DFT results

At the transition-state theory on HSE06-D3(BJ)//r2SCAN+rVV10 level, (1-ethyl-1,4-cyclohexadiene)(ethylbenzene)ruthenium adsorbed on a full inhibitor layer of bis(dimethylamino)dimethylsilane (bound by SiMe2(NMe2)2 + H* → SiC4H12N* + C2H7N; 2.1 per nm²) on non-crystalline SiO2 with 4.1 surface OH groups per square nanometer (1.45 nm² supercell) (remark: not checked against measurements; one patch of a glass that a learned potential made; the slab has a lower form; with estimated vibrations) shows a Arrhenius activation energy of molecular desorption (250 °C) of 0.82 eV, a log10 of the rate constant of molecular desorption in s⁻¹ (150 °C) of 9.3, a log10 of the rate constant of molecular desorption in s⁻¹ (250 °C) of 11.2 and a log10 of the rate constant of molecular desorption in s⁻¹ (350 °C) of 12.5.
At the LAK on r2SCAN geometries level, an O atom (bonded to 3 In; 2.63 Å from the defect) at an O vacancy holding one H (charge -1; as H on metal; the missing O was bonded to 2 In and 1 Zn; nearest metals Zn at 1.7 Å, In at 1.7 Å, In at 2.3 Å, Zn at 3.2 Å and In at 3.3 Å) in low-density amorphous structure of InGaZnO4 at 5.53 grams per cubic centimetre (remark: such values missed their lab check; a learned potential made the glass; metals trap two of the electrons, and in HSE06 such forms are almost never as stable as charge +1; the sign means little, as η is near 1) shows a quadrupole coupling C_Q of ¹⁷O of 3.19 MHz.
According to r2SCAN+rVV10, the reaction Ru(tmm)(CO)3 → C7H5O3Ru* + H* (by C-H scission; Ru(tmm)(CO)3 = tricarbonyl(trimethylenemethane)ruthenium) on bare Ru(0001) (1.01 nm² cell) has a C-H distance at the transition state (a bond that the reaction breaks) of 1.57 Å and a lower bound on the transition state's imaginary frequency of 818 cm-1.
At the PBEsol on HSE06 geometries level, the nitrogen–hydrogen complex (N_i–H_i) in monoclinic HfO2 (charge +1, spin 1/2, about C1 symmetry, nucleus: Hf with 7 O at 2.05 to 2.33 Å and 1 N at 2.18 Å, 2.18 Å from the atom with the most spin) (remark: this charge is never the stable one; the isotropic part lacks core polarization) shows an isotropic ¹⁷⁷Hf hyperfine coupling a of -10.4 MHz and an axial ¹⁷⁷Hf hyperfine coupling b (A∥ = a + 2b) of 0.38 MHz.